## L12 FePt₃, under biaxial strain of -1.6% in the (001) plane
r²SCAN results
remark: not the ground state
net magnetic moment μ: 1.2 μ_B/atom
experiment: unstrained FePt3 (disordered, Fm-3m): saturation moment per atom 1 μB (disordered by plastic deformation, 24.9 at.% Fe)

## MgMnCo₂ (space group #123), (001) biaxial strain, ε_∥ = -2.25%, ε_⊥ = 0
r2SCAN+SOC results
net magnetic moment μ: 1.0 μ_B/atom

## Sc2MnFeAu8 (space group I4/mmm)
AM05 results
net magnetic moment μ: 0.6 μ_B/atom

## Fe₃GaAl₂ (space group #123), under biaxial strain of -1.2% in the (001) plane
PBEsol+SOC results
net magnetic moment μ: 0.3 μ_B/atom